Calculated properties

At the r²SCAN level, the Co$_3$Ni (11$\bar{2}$0) surface (space group R$\bar{3}$m) (7.3-Å-thick slab) shows a magnetization M of 1.6 μ_B/atom. According to PET-OMat-S (machine-learned potential), a neutral Cu interstitial in BaIrRhCu (space group R3m) (32-atom cell, from the pure elements) has a formation energy of 1.0 eV. At the GGA-PBEsol level, BiMoTi$_2$ (space group P4/mmm) shows a DOS within ~0.4 eV of E$_F$ of 0.765 states/eV per atom. At the optB88-vdW level, Ca$_3$Ga$_3$Ge$_2$Pd (space group P31m) shows a DOS within ~0.4 eV of E$_F$ of 0.344 states/eV per atom. At the r²SCAN level, SrNiAl2 (space group R-3m) shows a mean atomic volume of 22 Å³/atom. At the r²SCAN level, In substituting for Pd in Y3Pd2Al7 (space group R-3m) (1 in 8) shows a lattice constant a of 5.506 angstrom, a unit cell dimension c of 26.05 angstrom, a ⟨d⟩ from the doped site to its 6 NNs of 2.757 angstrom and a relative change in volume per atom of 0.968 %. At the r²SCAN+rVV10 level, the Mg$_2$NiO$_3$ (11$\bar{2}$0) surface (space group P$\bar{3}$m1) (6.0-Å-thick slab) shows a max. atomic spin moment m$_s$ of 1.636 μ_B. According to HSE, GeS$_2$Sc$_3$ (space group Immm) (remark: doubtful: it includes the strain energy of another functional's geometry) has a formation enthalpy of -1.7 eV atom⁻¹. At the GGA-PBEsol level, Ge$_2$IrNi (space group Pmc2$_1$) shows a DOS within ~0.4 eV of E$_F$ of 0.330 states/eV per atom. At the PET-OMat-S (machine-learned potential) level, the Au$_5$In$_2$Sb$_2$ (11$\bar{2}$0) surface (space group P$\bar{3}$m1) (6.1-Å-thick slab) (remark: doubtful: the cell's symmetry or starting geometry may have kept it from a lower structure) shows a surface energy γ of 0.5 J m-2. According to HSE, a $\mathrm{As_{S}}$ center (site 4 of 6) in cadmium sulfide (space group Cm) (1 out of 24) has a computed widest DOS gap near the Fermi level E$_F$ of 0.905 eV, a computed occupied-unoccupied gap of 0.000 eV, a net spin magnetic moment per cell of 1 μ_B and a max. atomic spin moment m$_s$ of 0.310 μ_B. As measured, undoped CdS (phase not stated) has a band gap of 2.4 eV (direct, bulk). According to HSE06+D3(BJ), an isolated sheet of ordered SnSe$_{1.5}$Te$_{0.5}$ (space group Pmn2$_1$) (layer count 1) has a formation enthalpy of -0.2 eV atom⁻¹.